PBE0-D3(BJ)//ωB97X-D3(BJ) predicts that the gas-phase dissociative ionization e⁻ + WO2(NEtMe)2 → WO(NEtMe)2 + O⁺ + 2 e⁻ (remark: not checked against measurements) has a thermochemical threshold energy at 0 K of 20.98 eV.
B2GP-PLYP-D3(BJ)//ωB97X-D3(BJ) predicts that the gas-phase DI channel e⁻ + ZnCl₂(C₂H₄) → 2e⁻ + ZnCl(C₂H₄)⁺ + Cl (remark: not checked against measurements) has a thermochemical threshold energy at 0 K of 10.98 eV.
r2SCAN-D4//ωB97X-D3(BJ) predicts that the gas-phase dissociative ionization e⁻ + NFBr → NF + Br⁺ + 2 e⁻ (remark: not checked against measurements) has a thermochemical threshold energy at 0 K of 13.43 eV.
PBE0-D3(BJ)//ωB97X-D3(BJ) gives the gas-phase dissociative ionization e⁻ + InH2(NEtMe) → InH2⁺ + NEtMe + 2 e⁻ (remark: not checked against measurements) a thermochemical threshold energy at 0 K of 9.24 eV.